Computed values

cubic rocksalt (B1) Al0.75Sc0.25N with 2.08% yttrium substitution on the cation sublattice, fully relaxed Al35Sc12YN48 supercell, one special quasi-random structure; r2SCAN+rVV10; effective coordination number of aluminum 5.8; mean bond length of aluminum atoms 2.061 Å; effective coordination number of scandium 5.9; mean bond length of scandium atoms 2.158 Å; effective coordination number of yttrium 5.9; mean bond length of yttrium atoms 2.220 Å
cation-vacancy-compensated O-doped zinc blende AlN (O on 12.5% of anion sites, vacancies on 4.17% of cation sites), Al46N42O6 supercell, cell shape and volume relaxed to zero stress; r2SCAN+rVV10; effective coordination number of aluminum 4.0; mean bond length of aluminum atoms 1.877 Å; effective coordination number of nitrogen 4.0; mean bond length of nitrogen atoms 1.886 Å; effective coordination number of oxygen 2.8; mean bond length of oxygen atoms 1.800 Å
layered hexagonal (held flat) AlN, clamped to the wurtzite phase's (0001) plane at 0% biaxial strain; r2SCAN+rVV10; effective coordination number of aluminum 3.5; mean bond length of aluminum atoms 1.821 Å; effective coordination number of nitrogen 3.5; mean bond length of nitrogen atoms 1.821 Å
wurtzite AlN with Sc on 25% of the cation sites, (0001) film at 0% biaxial strain, one quasi-random Al36Sc12N48 cell; r2SCAN+rVV10; effective coordination number of aluminum 4.0; mean bond length of aluminum atoms 1.902 Å; effective coordination number of scandium 4.0; mean bond length of scandium atoms 2.072 Å; effective coordination number of nitrogen 3.8; mean bond length of nitrogen atoms 1.930 Å